{"formula": "B6O", "sg": "R-3m", "xc": "r2SCAN meta-GGA", "mean linear thermal expansion coefficient at room temperature within the full quasi-harmonic approximation (r2SCAN) [ppm/°C]": 2.6, "percentage of the positive CTE contribution offset by negative-Grüneisen modes at room temperature (r2SCAN) [%]": 0.0}